Calculated properties

Q: What does hybrid DFT (HSE06) give for a Si atom (bonded to 1 O at 1.61 Å and 3 N at 1.69 to 1.82 Å; bonded to the added O; 2.3 Å into the amorphous Si3N4 from the interface) at interstitial O (charge -2; 2.6 Å into the amorphous Si3N4 from the interface) in a stack of SiO2 on Si3N4 (remark: one small model of the interface)?
A: The Si IAO charge (ground state) is 1.57 e.

Task: estimate the r2SCAN on HSE06 geometries result for the point defect Mn_{Al} in α-alumina (charge +1, spin 3/2, about C3 symmetry, nucleus: Al with 6 O at 1.85 to 1.97 Å, 3.49 Å from the atom with the most spin, mean of 3 alike) (remark: the isotropic part lacks core polarization).
Answer: isotropic ²⁷Al HFCC 1.03 MHz and axial part b of the aluminum-27 hyperfine interaction (A∥ = A_iso + 2b) 0.53 MHz

Task: estimate the DFT (PBEsol) result for randomly placed Ir atoms on Ru sites in Ru (space group P63/mmc) (6.2 per 100 lattice sites).
Answer: D_calc 13.4 g/cc and volumetric strain with respect to the ideal crystal with an equal number of sites (error bar of at least 0.5 percentage points) 0.3 %

Q: What does r2SCAN on r2SCAN+rVV10 geometries give for a surface Ti atom (bonded to 6 O; 1.5 Å below the adsorbate-free surface's top heavy atom) beside intact adsorbed Hf(NMe2)4 on hydroxylated (001) surface of anatase TiO₂ with 4.7 terminal OH groups per nm² (areal coverage of 0.78 per square nanometer) (remark: the real surface's full reconstruction is left out; at best metastable, as a reacted form is lower)?
A: The Q_Bader of Ti (ground state) is 2.33 e.

Q: What does PBEsol ΔSCF on r2SCAN+rVV10 geometries give for an N atom (bonded to 3 Si) of intact adsorbed trisilylamine on HfO₂(1̄11) (monoclinic, fluorinated, F coverage 18.3 nm⁻²) (areal coverage of 0.76 per square nanometer) (remark: not checked against measurements; the surface is metastable, as it has a lower form; a bond of the surface opens)?
A: The shift in N 1s core ionisation energy relative to nitrogen attached to 3 Si in SiH₃(NSi₂H₆) gas is -0.21 eV.

Task: estimate the PBE0-D3(BJ)//ωB97X-D3(BJ) result for the pre-abstraction complex for RhH(PF₃)₄ + CH₃ → Rh(PF₃)₄ + CH₄ (gas phase) (spin-1/2 state) (remark: not checked against measurements).
Answer: ΔH(298 K) relative to separated reactants -7.4 kJ/mol

Task: estimate the DFT (r2SCAN) result for an O atom (bonded to 3 Ga; 3.43 Å from the defect) at an O vacancy with one H 2.6 Å away (charge -1; as H on metal; the missing O was bonded to 4 Ga; the metals nearest to the vacant site are Ga at 1.5 Å, Ga at 1.8 Å, Ga at 2.3 Å, Ga at 2.3 Å and Ga at 3.3 Å) in amorphous Ga₂O₃ (remark: such values missed their lab check; a learned potential made the glass; metals trap two of the electrons).
Answer: oxygen-17 quadrupolar coupling C_Q 5.69 MHz and asymmetry η_Q of the quadrupole coupling tensor 0.41

Q: What does RPBE//rev-vdW-DF2 give for the CH₂CNCCH adsorbate on the Co/Si-terminated CoSi₂(110) facet (remark: the same calculation in rev-vdW-DF2 missed its lab check on binding energies)?
A: The harmonic Gibbs free energy of adsorption at 10 Pa and 200 °C is -0.96 eV, the harmonic Gibbs free energy of adsorption at 10 Pa and 300 °C is -0.62 eV and the harmonic Gibbs free energy of adsorption at 10 Pa and 400 °C is -0.28 eV.

Q: What does B2GP-PLYP-D3(BJ)//ωB97X-D3(BJ) give for the gas-phase DEA channel Pt(CO)₂(thf) + e⁻ → Pt(CO)₂⁻ + THF (thf: tetrahydrofuran) (remark: not checked against measurements)?
A: The thermodynamic threshold (T = 0 K) is -0.49 eV.

Q: What does DFT (PBEsol) give for random substitution of aluminum by zinc in aluminum (Al) (space group Fm3̄m) (defect-to-lattice-site ratio 5.8:100)?
A: The d_min(Zn–Zn) is 2.80 Å, the closest Zn···Al contact is 2.78 Å and the d_min(Al–Al) is 2.80 Å.

Q: What does DFT (r2SCAN) give for an O atom (bonded to 4 Zn; 2.61 Å from the defect) at interstitial H (charge -1; as a hydroxyl; nearest metals Zn at 2.2 Å, Zn at 2.4 Å, Ga at 2.4 Å, Zn at 2.7 Å and Zn at 2.8 Å) in a-In–Ga–Zn–O with cation ratio In:Ga:Zn = 1:3:6 (remark: not checked against measurements; a learned potential made the glass; metals trap two of the electrons, and in HSE06 such forms are almost never as stable as charge +1; includes a lasting rearrangement of the glass; without the cell's charged background, about 0.2 eV higher per unit of positive charge; with the core hole its sign may differ)?
A: The initial-state O 1s binding energy relative to the average for oxygen in the defect-free film is 0.03 eV and the initial-state oxygen 1s core-electron binding energy minus that of the same atom without the defect is 0.03 eV.

Q: What does PBEsol on HSE06 geometries give for a Si dangling bond (backed by two Ge and one O) with Al in place of the Si (charge 0; 0.7 Å into the Si0.75Ge0.25 from the Si0.75Ge0.25/SiO2 interface at the channel's lower face; nearest its centre are Al at 0.0 Å, O at 1.7 Å and Ge at 2.4 Å) in a stack of HfO₂ with an interfacial layer of SiO₂ on Si₀.₇₅Ge₀.₂₅(001) strained to match silicon (remark: atoms' shifts narrowly missed their lab check; one small model of the interface; the alloy is an ordered stand-in)?
A: The defect-induced initial-state O 1s core-level shift for one atom 4.3 Å from the defect center is -0.01 eV and the defect-induced initial-state O 1s core-level shift for one atom 4.4 Å from the defect center is 0.04 eV.

Q: What does r2SCAN ΔSCF on r2SCAN+rVV10 geometries give for a surface Zr atom (bonded to 6 O, and to O of the adsorbate; 1.1 Å below the adsorbate-free surface's top heavy atom) beside the adsorbed product of the step O-Hf(C5H5)(NMe2)2* + H2O → O-Hf(C5H5)(NMe2)(OH)* + HNMe2 (earlier: HfCp(NMe2)3 binds at O-H and loses NMe2 as HNMe2) on hydroxylated (001) surface of monoclinic ZrO₂ with 7.5 bridging OH groups per nm² (areal coverage of 0.93 per square nanometer) (remark: its lab check passed, but had no case like this; the product may have lower forms; less sure for a transition metal in a compound)?
A: The initial-state part of BE(Zr 3d5/2) − BE(substrate Zr 3d5/2) is -0.32 eV.

Task: estimate the binary-encounter-Bethe (BEB) theory on Hartree-Fock orbitals with an ωB97M-V threshold result for gaseous BMe3(OMe2) (name: (dimethyl ether)trimethylboron) (remark: this method missed its lab check).
Answer: total electron-impact ionization cross section at the peak 18.5 Å²

Task: estimate the DFT (r2SCAN) result for an O atom (bonded to 1 In and 2 Ga; 3.19 Å from the defect) at an O vacancy holding two H (charge +2; as one H on metal and a hydroxyl; the missing O was bonded to 3 Ga; nearest metals Ga at 1.9 Å, Ga at 2.0 Å, Ga at 2.4 Å, In at 3.3 Å and Ga at 3.3 Å) in amorphous indium-gallium oxide (1:1 In:Ga) (remark: such values missed their lab check; a learned potential made the glass).
Answer: oxygen-17 quadrupolar coupling C_Q 3.81 MHz and asymmetry η_Q of the quadrupole coupling tensor 0.22

Q: What does rev-vdW-DF2 give for the band of the Al-N stretch of NH2 bonded to Al (mixed with the rock of NH2 bonded to Al; motion of the slab's own bonds; 4 modes per cell) at the reacting site before the step N-H* + Hf(NEtMe)4 → N-Hf(NEtMe)3* + HNEtMe on saturated AlN(101̄0) with one Al–NH₂ bond per topmost Al and one N–H bond per topmost N (lateral cell size 0.9 nm²)?
A: The harmonic band position averaged over modes with intensities as weights is 713 1/cm.

Task: estimate the hybrid DFT (HSE06) result for tetragonal (P42/nmc) ZrO₂:N,Cl with anion-site concentrations of 3.12% N and 3.12% Cl (supercell of Zr₃₂O₆₀N₂Cl₂, σ_ij = 0 for all components) (remark: not checked against measurements; the tetragonal cell is distorted, and is tetragonal only on average).
Answer: shortest lattice parameter of the pseudocubic cell 5.129 Å, intermediate axis length of the pseudocubic unit cell 5.139 Å and pseudocubic long-axis length 5.293 Å

Q: What does r2SCAN+rVV10 give for a C atom (in a molecule with no bond to the surface; bonded to 3 H and N; one of 2 alike) of intact adsorbed SiH3(NMe2) on α-cristobalite SiO₂ (101) with silanol number α_OH = 4.9 nm⁻² (single silanols) (areal coverage of 0.61 per square nanometer)?
A: The length of the shortest carbon–hydrogen bond is 1.09 Å, the longest C–H bond is 1.10 Å, the length of the C–N bond is 1.47 Å and the vertical offset Δz from the highest non-H atom of the pre-adsorption surface is 1.7 Å.

Task: estimate the harmonic transition-state theory on optB88-vdW//rev-vdW-DF2 result for the reaction WH2(cyclo[CCHCHCHCH])(Cp)* → WH2(Cp)* + cyclo[CCHCHCHCH]* on W(110) (remark: the same calculation in rev-vdW-DF2 missed its lab check on barriers; an adsorbate's ring lies on the surface, and has nearly left its metal).
Answer: 200 °C forward rate constant, log10(k/s⁻¹) 1.9, 300 °C forward rate constant, log10(k/s⁻¹) 4.0 and 400 °C forward rate constant, log10(k/s⁻¹) 5.4

Q: What does DFT (r2SCAN) give for a single Ge vacancy in the near-interface region of Al₂O₃ on (001)-oriented Ge (interface 1, upper Ge (001) face/Al₂O₃, 7.6 Å on the Ge side, 4 Ge coordination at the site, E_F = E_V of Ge, vs. Ge) (remark: one site in one model; not converged with the cell's size; not checked against measurements)?
A: The E^f (q = 0) is 2.56 eV, the E^f (q = -1) is 2.39 eV and the E^f (q = -2) is 2.36 eV.

Q: What does LAK with a full core hole on r2SCAN geometries give for an O atom (neighbours Ga at 1.84 Å (which has 4 O), In at 2.11 Å (6 O), In at 2.14 Å (5 O); 2.73 Å from the defect) at an O vacancy (charge 0; the missing O was bonded to 1 In and 2 Ga; nearest metals In at 1.7 Å, Ga at 1.8 Å, Ga at 2.6 Å, Ga at 3.1 Å and In at 3.8 Å) in a-In–Ga–Zn–O with cation ratio In:Ga:Zn = 3:2:1 (remark: such values missed their lab check; a learned potential made the glass)?
A: The O K-edge absorption onset shift relative to the same atom without the defect is 0.09 eV and the change in oxygen K-edge X-ray absorption centroid energy from that of the same atom without the defect is -0.13 eV.

Task: estimate the transition-state theory with Eckart tunneling on ωB97M-V//ωB97X-D3(BJ) result for the gas-phase protolysis MoCp2Cl2 + CH3OH → Mo(CH3O)Cp2Cl + HCl (remark: this method missed its lab check on rates).
Answer: common logarithm of the high-pressure limiting rate coefficient in cm³ molecule⁻¹ s⁻¹ at 100 °C -28.3, common logarithm of the high-pressure limiting rate coefficient in cm³ molecule⁻¹ s⁻¹ at 200 °C -25.5, common logarithm of the high-pressure limiting rate coefficient in cm³ molecule⁻¹ s⁻¹ at 300 °C -23.6 and common logarithm of the high-pressure limiting rate coefficient in cm³ molecule⁻¹ s⁻¹ at 400 °C -22.3

Q: What does optB88-vdW//rev-vdW-DF2 give for the reaction Sc(Me-amd)Cp2* → Sc(CH3NC(CH3)NCH2)Cp2* + H* on Al/Sc-terminated Al3Sc(111) precovered with 6.9 CH3 per nm² (2.03 nm² cell, Me-amd: N,N'-dimethylacetamidinate) (remark: the same calculation in rev-vdW-DF2 missed its lab check on clean surfaces' barriers; it binds differently on the clean surface)?
A: The transition-state destabilisation relative to the clean surface, both energies referenced to the gas (positive = less stable) is 0.94 eV.

Q: What does TASK give for Si on As's site with added H near the interface of Al2O3 on As-terminated In0.5Ga0.5As(001) (3.8 Å into the In₀.₅Ga₀.₅As from its upper (001) interface with Al₂O₃, arsenic-terminated (interface 1)) (remark: one site in one model; a metastable level in HSE06; the passivant doesn't stay bonded at the defect; its depth differs with its charge; the same calculation in HSE06 missed its lab check)?
A: The (-1/-2) charge transition level above the VBM of In₀.₅Ga₀.₅As is 0.56 eV.